Computed values

ordered MgTe₀.₇₅Se₀.₂₅ (P4̄m2) | G₀W₀@r2SCAN, before the exciton | calculated band gap by G0W0, before the exciton 3.94 eV